Simulation summary

## hydroxylated α-Al2O3(0001), with 15.3 bridging OH per nm², band of the bend of OH bonded to two Al (the lower in wavenumber of 2 such; 2 modes per cell) at the reacting site before the step O-H* + Hf(OMe)4 → O-Hf(OMe)3* + MeOH, 1.4 nm² cell
r2SCAN+rVV10 results
remark: not checked against measurements; less sure, as it couples to atoms that were held
per-cell infrared absorption intensity for light polarized normal to the surface: 2.5 km/mol

## otherwise H-covered Si(110), band of the bend of GeH bonded to three Si (2 modes per cell) at the reacting site before the step Cl* + H* → HCl(g) (at two bonded surface atoms (Si-Cl and Ge-H)), 1.3 nm² cell
rev-vdW-DF2 results
remark: not checked against measurements
per-cell infrared absorption intensity for light polarized normal to the surface: 1.4 km/mol

## β-Si3N4(0001) with 6.0 NH2 and 6.0 NH per nm², band of the wag of NH2 bonded to two Si (one mode per cell) at the reacting site after the step N-MoCl4* + NH3 → N-MoCl3(NH2)* + HCl (earlier: MoCl5 binds at N-H and loses Cl as HCl; one surface proton had also moved), 1.5 nm² cell
r2SCAN+rVV10 results
remark: not checked against measurements; the product may have lower forms
per-cell infrared absorption intensity for light polarized normal to the surface: 7.7 km/mol

## α-cristobalite SiO2(101) with 4.9 single silanols per nm², band of the bend of CH bonded to two C and Hf (the 2nd highest in wavenumber of 6 such; one mode per cell) at the reacting site after the step O-Hf(C5H5)(NMe2)2* → O-HfH(C5H5)(NMe2)* + MeN=CH2 (earlier: HfCp(NMe2)3 binds at O-H and loses NMe2 as HNMe2), 1.6 nm² cell
r2SCAN+rVV10 results
remark: not checked against measurements; the product may have lower forms
per-cell infrared absorption intensity for light polarized normal to the surface: 0.1 km/mol

## hydroxylated WZ ZnO(10-10) (per nm²: 3.0 terminal OH, 3.0 μ-OH, 3.0 H2O), band of the symmetric O-H stretch of hydrogen-bonded OH2 bonded to Zn (4 modes per cell), 1.3 nm² cell
PBEsol results
remark: not checked against measurements; rough, from few k-points
IIR per cell (in-plane, x + y): 9700 km/mol

## AlN(10-10) with NH2 and H coadsorbed one per site on all first-layer Al and N atoms respectively, band of the N-C stretch of CH3 bonded to N (mixed with the N-C stretch of CH2 bonded to C and N; skeletal bend at Hf bonded to five N; the highest in wavenumber of 3 such; one mode per cell) at the reacting site after the step N-H* + Hf(NEtMe)4 → N-Hf(NEtMe)3* + HNEtMe, 0.9 nm² cell
rev-vdW-DF2 results
remark: not checked against measurements; the product may have lower forms
per-cell infrared absorption intensity for light polarized normal to the surface: 1.8 km/mol

## hydroxylated monoclinic HfO2(-111) with terminal and bridging OH densities of 2.3 and 2.3 nm⁻² respectively, band of the bend of OH bonded to two Hf (the higher in wavenumber of 2 such; 2 modes per cell) at the reacting site before the step O-H* + WF6 → O-WF5* + HF, 1.3 nm² cell
PBEsol results
remark: not checked against measurements; rough, from few k-points
IIR per cell (in-plane, x + y): 220 km/mol

## Ge(110) slab with H atoms on the remaining surface sites, band of the Ge-H stretch of GeH bonded to three Ge (2 modes per cell) at the reacting site before the step SiH3* → SiH* + H2(g) (at two bonded surface atoms (Ge-SiH3 and Ge-H)), 1.4 nm² cell
PBEsol results
remark: not checked against measurements
per-cell infrared absorption intensity for light polarized normal to the surface: 24 km/mol

## bare Al(111) surface, band of the Al-Cl stretch of Cl bonded to Al (one mode per cell) at the reacting site after the step MoOCl4 → MoOCl3* + Cl*, 1.1 nm² cell
PBEsol results
remark: not checked against measurements; the product may have lower forms
per-cell infrared absorption intensity for light polarized normal to the surface: 6.8 km/mol

## OH-terminated amorphous InGaZnO4 (6.9 OH nm⁻²), band of the bend of OH bonded to Ga and In (the highest in wavenumber of 3 such; one mode per cell), 1.2 nm² cell
PBEsol results
remark: not checked against measurements; one small patch, and a learned potential made the glass
per-cell infrared absorption intensity for light polarized normal to the surface: 5.6 km/mol